DFT results

compound; space group; theory; remark; Zr2NbWC4–Zr2TaWC4 mixing energy (C2/m endmembers as reference) [meV/atom]
Zr4TaNbW2C8; P-1; rSCAN; doubtful: it includes the strain energy of another functional's geometry; -0.025